Zn(C<sub>2</sub>H<sub>5</sub>)<sub>2</sub>F(ads) → Zn(C<sub>2</sub>H<sub>5</sub>)F(ads) + C<sub>2</sub>H<sub>5</sub>(ads) on Mo(110)
functional: RPBE//rev-vdW-DF2
remark: a bond is so stretched that an adsorbate may be little more than its pieces; only an estimate, as no saddle converged
forward barrier E<sub>a</sub>,fwd, referenced to the adsorbed reactant: 0.12 eV

the reaction AlClI* → AlI* + Cl* on Al-terminated θ-CuAl2(001)
functional: optB88-vdW//rev-vdW-DF2
remark: the same calculation in rev-vdW-DF2 missed its lab check
forward barrier E<sub>a</sub>,fwd, referenced to the adsorbed reactant: 0.41 eV

*Rh(CO)<sub>4</sub> → *Rh(CO)<sub>3</sub> + *CO on Rh(111) (CO precoverage 4.0 nm⁻²), simulation cell of 1.01 nm² in the surface plane
functional: rev-vdW-DF2
remark: this method missed its lab check on clean surfaces' barriers; a ligand is bound by another atom than usual
forward barrier E<sub>a</sub>,fwd, referenced to the adsorbed reactant: 0.17 eV

the reaction NH3* → NH2* + H* on Ru(0001) precovered with 2.9 tmm per nm², 1.02 nm² cell, tmm: trimethylenemethane
functional: optB88-vdW//rev-vdW-DF2
remark: the same calculation in rev-vdW-DF2 missed its lab check on clean surfaces' barriers
forward barrier E<sub>a</sub>,fwd, referenced to the adsorbed reactant: 1.09 eV
activation barrier for the back reaction starting from separately adsorbed products: 1.44 eV
E<sub>TS</sub> relative to the gas-phase reactant: 0.85 eV
change in apparent activation energy relative to the clean surface, both measured from the gas phase: 0.75 eV

reaction MoCl* → Mo* + Cl* on Mo/N-terminated β-Mo2N(001)
functional: RPBE//rev-vdW-DF2
forward barrier E<sub>a</sub>,fwd, referenced to the adsorbed reactant: 0.82 eV

elementary step Ta(CH<sub>3</sub>O)<sub>2</sub>(NH<sub>3</sub>)* → Ta(CH<sub>3</sub>OH)(CH<sub>3</sub>O)(NH<sub>2</sub>)* on the N termination of ε-TaN(10-11)
functional: rev-vdW-DF2
remark: this method missed its lab check
forward barrier E<sub>a</sub>,fwd, referenced to the adsorbed reactant: 1.23 eV

the reaction Co(CH3CH(CH2)NC(CH3)NCH(CH3)CH3)* → Co* + CH3CH(CH2)NC(CH3)NCH(CH3)CH3* on Al/Co-terminated CoAl(110)
functional: RPBE//rev-vdW-DF2
remark: the program warned about an electronic state; the barrier may be far too high, as the path may not begin at the reactant's lowest pose; DFT didn't follow the whole path
forward barrier E<sub>a</sub>,fwd, referenced to the adsorbed reactant: 1.17 eV

reaction CH3N* → CH3* + N* on Si-terminated ZrSi2(021) (axes c < a < b)
functional: RPBE//rev-vdW-DF2
forward barrier E<sub>a</sub>,fwd, referenced to the adsorbed reactant: 1.97 eV

elementary step CH<sub>3</sub>CH(CH<sub>3</sub>)CH<sub>3</sub>* → CH<sub>3</sub>C(CH<sub>3</sub>)CH<sub>3</sub>* + H* at the N/Ti-terminated (100) surface of TiN
functional: r2SCAN+rVV10//rev-vdW-DF2
remark: the same calculation in rev-vdW-DF2 missed its lab check
forward barrier E<sub>a</sub>,fwd, referenced to the adsorbed reactant: 1.53 eV
E<sub>TS</sub> relative to the gas-phase reactant: 1.04 eV

reaction C2H6* → 2 CH3* on Si-terminated MnP-type RhSi(011) (axes b < a < c)
functional: rev-vdW-DF2
remark: this method missed its lab check
forward barrier E<sub>a</sub>,fwd, referenced to the adsorbed reactant: 2.26 eV
E<sub>TS</sub> relative to the gas-phase reactant: 1.99 eV

the reaction iPr-dad* → CH3CH(CH3)NCHCNCH(CH3)CH3* + H* on Co/Si-terminated CoSi(100), iPr-dad: 1,4-diisopropyl-1,4-diazabutadiene
functional: rev-vdW-DF2
remark: this method missed its lab check
forward barrier E<sub>a</sub>,fwd, referenced to the adsorbed reactant: 0.49 eV
E<sub>TS</sub> relative to the gas-phase reactant: -2.31 eV

scission of CO<sub>2</sub>* into CO* and O* on γ-TiAl(110) terminated by Al
functional: r2SCAN+rVV10//rev-vdW-DF2
remark: the same calculation in rev-vdW-DF2 missed its lab check; the slab's lower magnetic state isn't used
forward barrier E<sub>a</sub>,fwd, referenced to the adsorbed reactant: 0.08 eV
E<sub>TS</sub> relative to the gas-phase reactant: -1.17 eV

reaction Pt(MeCp)(CH3)3* → Pt(MeCp)(CH3)2* + CH3* on Si-terminated PtSi(011) (axes b < a < c)
functional: rev-vdW-DF2
remark: this method missed its lab check
forward barrier E<sub>a</sub>,fwd, referenced to the adsorbed reactant: 0.60 eV
E<sub>TS</sub> relative to the gas-phase reactant: -0.42 eV

CH<sub>3</sub>CH<sub>2</sub>CH<sub>3</sub>* dissociation into CH<sub>3</sub>CH<sub>2</sub>CH<sub>2</sub>* and H* on the Si-terminated C49-TiSi<sub>2</sub>(021) surface (a < c < b)
functional: optB88-vdW//rev-vdW-DF2
remark: the same calculation in rev-vdW-DF2 missed its lab check
forward barrier E<sub>a</sub>,fwd, referenced to the adsorbed reactant: 1.62 eV
E<sub>TS</sub> relative to the gas-phase reactant: 1.27 eV

surface reaction cyclo[CH(SiI<sub>2</sub>)CHCHCHCH]* → (C5H5)* + SiI<sub>2</sub>* over the Si-terminated (111) plane of NiSi<sub>2</sub>
functional: optB88-vdW//rev-vdW-DF2
remark: the same calculation in rev-vdW-DF2 missed its lab check; a reactant or product has no intact minimum
forward barrier E<sub>a</sub>,fwd, referenced to the adsorbed reactant: 1.38 eV

decomposition of adsorbed CNC(CH2)NC to adsorbed CH2CNC and adsorbed CN on the Ni(111) surface
functional: RPBE//rev-vdW-DF2
forward barrier E<sub>a</sub>,fwd, referenced to the adsorbed reactant: 1.95 eV